Computed values

| Compound | System | Theory | Remark | Ga 2p core-level binding energy shift relative to the Ga average in the defect-free film [eV] |
|---|---|---|---|---|
| amorphous InGaO_x (In/Ga = 1/2) | Ga atom (neighbours O at 1.84, 1.86, 1.88 and 1.91 Å; nearest metal In at 2.94 Å; 2.38 Å from the defect) at interstitial H (charge +1; as a hydroxyl; nearest metals Ga at 2.4 Å, Ga at 2.5 Å, In at 2.5 Å, Ga at 2.6 Å and In at 2.8 Å) | HSE06 ΔSCF on r²SCAN geometries | not checked against measurements; a learned potential made the glass; without the cell's charged background, about 0.2 eV higher per unit of positive charge | 0.61 |
| Ga2O3 in the amorphous phase | Ga atom (neighbours O at 1.83, 1.87 and 1.87 Å; H at 1.69 Å; nearest metal Ga at 2.99 Å; 1.69 Å from the defect) at an O vacancy holding one H (charge +1; as H on metal; the missing O was bonded to 3 Ga; nearest metals Ga at 1.7 Å, Ga at 1.9 Å, Ga at 2.8 Å, Ga at 2.9 Å and Ga at 3.2 Å) | r²SCAN ΔSCF | not checked against measurements; a learned potential made the glass; without the cell's charged background, about 0.2 eV higher per unit of positive charge | 0.22 |
| amorphous InGaO_x (In/Ga = 2/1) | Ga atom (neighbours O at 1.83, 1.85 and 1.90 Å; H at 1.58 Å; nearest metal Ga at 3.01 Å; 1.58 Å from the defect) at an O vacancy holding two H (charge 0; as two H on metals; the missing O was bonded to 2 In and 2 Ga; nearest metals Ga at 2.0 Å, Ga at 2.0 Å, In at 2.6 Å, In at 2.6 Å and Ga at 3.5 Å) | LAK ΔSCF on r²SCAN geometries | not checked against measurements; a learned potential made the glass | 0.21 |
| amorphous Ga-Zn oxide (Ga:Zn = 5:1) | Ga atom (with a share of the trapped electrons; neighbours O at 1.83, 1.88 and 1.93 Å; nearest metal Ga at 2.45 Å; 1.48 Å from the defect) at an O vacancy with one H 2.1 Å away (charge -1; as H on metal; the missing O was bonded to 3 Ga; the metals nearest to the vacant site are Ga at 1.5 Å, Ga at 1.6 Å, Ga at 2.1 Å, Ga at 3.2 Å and Zn at 3.3 Å) | LAK ΔSCF on r²SCAN geometries | not checked against measurements; a learned potential made the glass; metals trap two of the electrons; without the cell's charged background, about 0.2 eV higher per unit of positive charge | -0.57 |